Task: estimate the r2SCAN meta-GGA result for La2Ni4ZnGe3 (P4mm) (remark: the magnetic order is undecided).
Answer: net magnetic moment 0.1 μB per atom

Q: What does r2SCAN meta-GGA give for CuBSeS (I2_12_12_1, #24)?
A: The net magnetic moment is 0.0 μB per atom.

Q: What does r2SCAN+U give for Ni3Na2O5 (C2/m, #12) (remark: the magnetic order is undecided)?
A: The net magnetic moment is 0.2 μB per atom.

Q: What does r2SCAN meta-GGA give for NbYCa2O6 (P2_1/c, #14)?
A: The net magnetic moment is 0.0 μB per atom.

Task: estimate the r2SCANh result for ScYN2 (R-3m, #166).
Answer: net magnetic moment 0.0 μB per atom

Q: What does HSE06 hybrid DFT give for NiVO4 (C2/m) (remark: the magnetic order is undecided)?
A: The net magnetic moment is 0.2 μB per atom.

Q: What does r2SCAN+U give for CuMnVO4 (Cmcm)?
A: The net magnetic moment is 0.0 μB per atom.

Task: estimate the r2SCAN meta-GGA result for HoS (Fm-3m) (remark: 4f moments left out).
Answer: net magnetic moment 0.0 μB per atom

Task: estimate the r2SCAN meta-GGA result for V2Mg4O9 (P-3c1, #165).
Answer: net magnetic moment 0.0 μB per atom

Task: estimate the r2SCAN meta-GGA result for ordered HgTe0.75S0.25 (I-42m, #121).
Answer: net magnetic moment 0.0 μB per atom

Q: What does r2SCAN+rVV10 give for Cu2CdGeSe2S2 (C2)?
A: The net magnetic moment is 0.0 μB per atom.

Q: What does r2SCAN meta-GGA give for Hf2PSe2 (R-3m, #166)?
A: The net magnetic moment is 0.0 μB per atom.